When the (120) face of marcasite-type OsTe₂ is calculated with DFT-r2SCAN (remark: may be polar), the surface formation energy is 1.24 J m-2.
When the (120) surface of CaMgZn (Amm2) is calculated with DFT-r2SCAN, the surface formation energy is 0.77 J m-2.